1. monoclinic HfO₂, tungsten-silicon pair (W_Hf–Si_Hf), charge -1, spin 1/2, about C1 symmetry, nucleus: Si with 3 O at 1.67 to 1.70 Å, part of the defect, 4.2 Å from the atom with the most spin: r²SCAN on HSE06 geometries (remark: may be spin-contaminated; the isotropic part lacks core polarization) ²⁹Si isotropic hf coupling (Axx + Ayy + Azz)/3 1729 MHz, anisotropic ²⁹Si hyperfine constant b (A∥ = a + 2b) 58.4 MHz